Q: What does r2SCAN+rVV10 give for AlGaS3 (space group R3m, No. 160) (spin-paired calculation)?
A: The formation energy is -0.93 eV/atom.

Task: estimate the r²SCAN result for terbium(III) hydride (TbH3) (space group Pm-3n, No. 223).
Answer: formation energy -0.68 eV/atom

Task: estimate the r²SCAN result for NbSc3Ag6SmKO12 (space group P312, No. 149).
Answer: formation energy -2.20 eV/atom

Task: estimate the r²SCAN result for Zr3Ti3Cr6Ge5Si (space group P-62m).
Answer: formation energy -0.52 eV/atom

Task: estimate the r2SCAN+rVV10 result for Sn3Co3As4 (space group Fm-3m, No. 225).
Answer: formation energy 0.11 eV/atom

Task: estimate the r²SCAN result for TaGa2O3 (space group Pm, No. 6).
Answer: formation energy -2.01 eV/atom

Q: What does r²SCAN give for digallium monoxide (Ga2O) (space group Pca21, No. 29)?
A: The formation energy is -1.09 eV/atom.
In experiments on Ga2O (phase not stated), the formation enthalpy is -85 kcal/mol (298 K).

Q: What does r2SCANh give for OsCrO4 (space group P21/c, No. 14)?
A: The formation energy is -1.71 eV/atom.

Q: What does r²SCAN give for diboron trioxide-I?
A: The formation energy is -2.54 eV/atom.
Measurements on it find a formation enthalpy of -1273.5 kJ/mol (hexagonal, 298 K).

Q: What does r2SCAN+rVV10 give for VCu3O6 (space group P-1, No. 2)?
A: The formation energy is -1.38 eV/atom.

Task: estimate the r2SCAN+rVV10 result for TaPtTe3 (space group P21/m).
Answer: formation energy -0.39 eV/atom

Q: What does r²SCAN give for Fe3B2 (space group P4/mbm, No. 127)?
A: The formation energy is -0.26 eV/atom.

Task: estimate the r2SCAN+rVV10 result for MnZn2Ga2P4 (space group P-421m).
Answer: formation energy -0.42 eV/atom

Task: estimate the r2SCAN+U+rVV10 result for FeSb2O4 (space group P42/mbc, No. 135).
Answer: formation energy -1.50 eV/atom

Task: estimate the r²SCAN result for Hg2CaAs2 (space group P-3m1, No. 164).
Answer: formation energy -0.46 eV/atom

Q: What does r²SCAN give for VFe4Si2 (space group P42/mnm)?
A: The formation energy is -0.12 eV/atom.